Tc on the Hf site in monoclinic hafnium(IV) oxide (P2₁/c) (M_tot = 1 μ_B at q = +2, M_tot = 2 μ_B at q = +1) was studied in r2SCAN (remark: the host also self-traps holes; such energies were too low in their lab check), where its E_opt (vertical), hole photoionization to the valence band from charge +2 equals 1.43 eV.